GGA-PBEsol predicts that CrMn2C (space group Cmcm) has a Debye temperature from elastic constants of 675.3 K.
GFN1-xTB (tight binding) predicts that Se incorporated on the S sublattice in a sheet of niobium(IV) sulfide (1 out of 24) has a density of electronic states g(E) within roughly 0.4 eV on either side of the Fermi level of 0.675 states/eV per atom.
r2SCAN+rVV10 gives a neutral Y monovacancy in YCu2As2 (space group P-3m1) (simulation box of 30 atoms) a density of electronic states g(E) within roughly 0.4 eV on either side of the Fermi level of 0.517 states/eV per atom.
HSE06@PBE gives an α-gallium sesquioxide(0001) slab (slab thickness = 6.7 Å) an ionization potential (IP) of 8.20 eV.
vdW-DF3-opt2 predicts that Al incorporated on the Ge sublattice (site 3 of 3) in Ca2TaPt3Ge4 (space group C222) (1 out of 12) has a density of electronic states g(E) within roughly 0.4 eV on either side of the Fermi level of 0.459 states/eV per atom.
GGA-PBEsol predicts that Rb2OsF6 (space group Fm-3m) has a density of electronic states g(E) within roughly 0.4 eV on either side of the Fermi level of 0.465 states/eV per atom, a spin polarization ratio near the Fermi energy of -99.62 % and a maximum local spin moment of 1.137 μB.
r²SCAN gives Nb3In (space group P4/mmm) a unit-cell parameter a of 3.434 Å and a cell parameter along the c axis of 6.393 Å.
optB86b-vdW predicts that BaCuAlSi2 (space group I-4m2) (remark: doubtful: it includes the strain energy of another functional's geometry) has a formation energy of -0.35 eV per atom.